{"compound": "Mo12Al3Si", "space_group": "Pmmm", "method": "DFT-r2SCAN", "mean interband ε2 from 800 to 2500 nm": 48}
{"compound": "ternary skutterudite Ge3Ir2Se3", "space_group": "R-3", "method": "DFT-r2SCAN", "electron density of states mass [m_e]": 0.88, "effective density of conduction states at 300 K [per cm³]": 2.1e+19, "distance to the next conduction band [eV]": 0.00, "hole mass [m_e]": 0.18, "hole density of states mass [m_e]": 0.16, "effective density of valence states at 300 K [per cm³]": 1.6e+18}
{"compound": "Tb3Co2Ge3", "space_group": "Cmcm", "method": "DFT-r2SCAN", "net moment without 4f moments [μB per formula unit]": 0.00}
{"compound": "BaYCuTe2S", "space_group": "Cmcm", "method": "r²SCAN+rVV10", "mean Bader basin volume (Ba) [Å³]": 26.9, "mean Bader basin volume (Y) [Å³]": 15.3, "mean Bader basin volume (Cu) [Å³]": 15.1, "mean Bader basin volume (Te) [Å³]": 40.4, "mean Bader basin volume (S) [Å³]": 27.4}
{"compound": "YRh3Si2", "space_group": "Imma", "method": "DFT-r2SCAN", "elastic constant (C11) [GPa]": 389, "elastic constant (C12) [GPa]": 112, "elastic constant (C13) [GPa]": 125, "elastic constant (C22) [GPa]": 327, "elastic constant (C23) [GPa]": 93.9, "elastic constant (C33) [GPa]": 322}
{"compound": "Pd6Ag3Sb", "space_group": "P21/m", "method": "DFT-r2SCAN", "states at the Fermi level [per eV per atom]": 0.32}
{"compound": "NiPt2", "space_group": "P21/c", "method": "DFT-r2SCAN", "electrons per atom (filled shells, Ni 3d)": 8.7, "band centre from the Fermi level (filled shells, Ni 3d) [eV]": -2.25, "electrons per atom (filled shells, Pt 5d)": 9.0, "band centre from the Fermi level (filled shells, Pt 5d) [eV]": -3.59}
{"compound": "Ti2V4Si3C3", "space_group": "C2/c", "method": "DFT-r2SCAN", "permittivity at 633 nm (ε1)": 5.3, "permittivity at 633 nm (ε2)": 17}
{"compound": "Y3Co8Cu", "space_group": "R3m", "method": "DFT-r2SCAN", "log moment slope with log volume": 0.87, "hydrostatic bulk modulus [GPa]": 123}
{"compound": "Ba2Au3Al5", "space_group": "Ibam", "method": "DFT-r2SCAN", "states at the Fermi level per eV per atom of its element (Ba 5d)": 0.66, "states at the Fermi level per eV per atom of its element (Au 5d)": 0.097, "states at the Fermi level per eV per atom of its element (Al 3p)": 0.52}
{"compound": "WMnIr6", "space_group": "P4/mmm", "method": "DFT-r2SCAN", "bulk modulus [GPa]": 330}
{"compound": "K2SeS5", "space_group": "P1", "method": "r²SCAN+rVV10", "nearest neighbours (S–S) [Å]": 2.01, "nearest neighbours (Se–S) [Å]": 2.14, "nearest neighbours (K–S) [Å]": 3.21}
{"compound": "KCaCo2Cl8", "space_group": "P-1", "method": "r²SCAN+U+rVV10", "net moment [μB per atom]": 0.58}
{"compound": "Ca2AgAu3Ge4", "space_group": "P-4m2", "method": "DFT-r2SCAN", "permittivity at 633 nm (ε1)": -6.5, "permittivity at 633 nm (ε2)": 10}
{"compound": "ScSbO3", "space_group": "R3m", "method": "r²SCAN with spin–orbit coupling", "valence spin splitting [meV]": 6, "conduction spin splitting [meV]": 8, "conduction spin splitting coefficient α [eV Å]": 0.21}
{"compound": "La4Ag3Ga", "space_group": "P4/mmm", "method": "DFT-r2SCAN", "colour CIELAB (L*)": 79, "colour CIELAB (a*)": -1, "colour CIELAB (b*)": 6, "colour CIELAB (C*)": 6}
{"compound": "Ni3Co3S8", "space_group": "R-3m", "method": "DFT-r2SCAN", "field gradient Vzz (Co) [×10²¹ V/m²]": -3.20, "field gradient's asymmetry (Co)": 0.16, "quadrupole coupling size (Co) [MHz]": 32.5, "highest NQR line (Co) [MHz]": 6.95}
{"compound": "SrIrSbO6", "space_group": "P-31c", "method": "DFT-HSE06", "computed band gap [eV]": 1.39}
{"compound": "Zr4VFe5", "space_group": "P4/mmm", "method": "DFT-r2SCAN", "interband ε2 (0.5 eV)": 70, "interband ε2 (0.75 eV)": 56, "interband ε2 (1 eV)": 44, "interband ε2 (1.25 eV)": 35, "interband ε2 (1.5 eV)": 27, "interband ε2 (2 eV)": 22}
{"compound": "Li3OsCl8", "space_group": "C222", "method": "DFT-r2SCAN", "nearest neighbours (Os–Cl) [Å]": 2.29, "nearest neighbours (Li–Cl) [Å]": 2.30}
{"compound": "CaY2CSb", "space_group": "P4/mmm", "method": "DFT-r2SCAN", "volume [Å³ per atom]": 23.5}
{"compound": "LaBi2O4Te", "space_group": "P4/mmm", "method": "DFT-r2SCAN", "states at the Fermi level per eV per atom of its element (Te 5p)": 0.92}
{"compound": "LiMg2AtO6", "space_group": "R3", "method": "DFT-r2SCAN", "electrons per atom (filled shells, At 6p)": 1.5, "band centre from the valence band top (filled shells, At 6p) [eV]": -5.05, "electrons per atom (filled shells, O 2p)": 5.1, "band centre from the valence band top (filled shells, O 2p) [eV]": -1.66}
{"compound": "Cr5As", "space_group": "C2/m", "method": "DFT-r2SCAN", "resistivity times mean free path along worst axis [×10⁻¹⁶ Ω m²]": 159}